Simulation summary

amorphous InGaZnO₄ generated with a cooling rate of 270 K/ps, In atom (with a share of the trapped electrons; neighbours O at 2.05, 2.21, 2.23, 2.26 and 2.39 Å; nearest metal In at 2.83 Å; 3.67 Å from the defect) at interstitial H (charge -1; as a hydroxyl; nearest metals Ga at 2.5 Å, In at 2.7 Å, Zn at 3.0 Å, In at 3.4 Å and In at 3.5 Å) by r2SCAN ΔSCF (remark: not checked against measurements; a learned potential made the glass; it may ionize in a larger cell; metals trap two of the electrons, and in HSE06 such forms are almost never as stable as charge +1; without the cell's charged background, about 0.2 eV higher per unit of positive charge) => EB(In 3d) − ⟨EB(In 3d, defect-free film)⟩ -0.59 eV